First-principles data

## MgNi2Pt9Zn4 (space group Pmmm)
DFT-r2SCAN results
largest atom-resolved magnetic moment: 1.06 μ_B
magnetic polarization J: 0.00 T
magnitude of the spin polarization at the Fermi level: 0.00 %
E(lowest non-FM order) − E(FM): -8 meV per magnetic atom